Calculated properties

- α-cristobalite SiO2(101) with 4.9 single silanols per nm², reaction O-SiH2(NEt2)* + NH2 → O-SiH(NEt2)* + NH3 (hydrogen abstraction by a radical; following O-H* + SiH2(NEt2)2 → O-SiH2(NEt2)* + HNEt2; the grafted Si is bonded to one O of the surface), 1.63 nm² cell: RPBE//r2SCAN+rVV10 (remark: not checked against measurements; no other adsorption site was searched) binding energy of the reactant to the surface (negative if bound) -0.11 eV
- (0001) surface of fluorinated α-Al$_2$O$_3$, 15.3 F atoms/nm², ligand transfer F* + Sn(acac)2 → acac* + SnF(acac), which hands acac to a top Al atom (originally bonded to 3 O and 3 F), 1.37 nm² supercell: ωB97M-V//r2SCAN+rVV10 (remark: not checked against measurements) adsorption energy E$_{ads}$ prior to reaction, with negative values for exothermic adsorption -0.72 eV, reaction energy from the separated reactants to the separated products 1.16 eV
- Si(100)-(2×1), with one H on each dimer atom, reaction Si-H* + SiMe3(NMe2) → Si-SiMe3* + HNMe2 (ligand exchange on a hydrogen-ended surface), 1.18 nm² cell: ωB97M-V//r2SCAN+rVV10 (remark: not checked against measurements) E$_{ads}$ of the unreacted molecule (negative = bound) -0.52 eV, reaction energy from separated reactants to separated products 0.10 eV, energy of the adsorbed products relative to the separated reactants, before desorption -0.23 eV, product desorption energy 0.33 eV
- otherwise hydrogen-terminated Si(110) surface, reaction SiH2Cl2(g) → SiHCl2* + H* (dissociative adsorption; SiHCl2 goes to the Ge atom and H to the Si atom) at two bonded surface atoms (bare Si and bare Ge), 1.25 nm² supercell: HSE06-D3(BJ)//r2SCAN+rVV10 (remark: not checked against measurements) E$_{ads}$ of the unreacted molecule (negative = bound) -0.58 eV, energy of reaction, from isolated reactants to product -2.32 eV